Simulation summary

| Compound | Space group | Method | Result |
|---|---|---|---|
| IrTe<sub>2</sub>Br | R3m | r2SCAN+rVV10 | average electron effective mass 0.65 m₀ |
| ScHfTi | Cmcm | r²SCAN | mean atoms-in-molecules (AIM) basin volume for Sc 14.9 Å^3; mean atoms-in-molecules (AIM) basin volume for Hf 29.8 Å^3; mean atoms-in-molecules (AIM) basin volume for Ti 18.8 Å^3 |
| BaAgCrTe3 | P21/m | r2SCAN+rVV10 | band gap pressure coefficient 6.3 meV/GPa; calculated change in band gap per unit volumetric strain -0.25 eV; calculated slope of the minimum direct gap vs. ln(V/V<sub>0</sub>) -0.25 eV; d ln μ/d ln V of the magnetic moment μ 0.40; bulk modulus (K) 40.5 GPa |
| La<sub>6</sub>RhPd<sub>3</sub> | P2<sub>1</sub>/c | r²SCAN | ΔH<sub>f</sub> -0.64 eV/atom |